cubic GaAu2Zr (Fm-3m), cadmium substitutional on gold (CdAu), 1/16 substitution | r²SCAN | substitution energy: 0.9 eV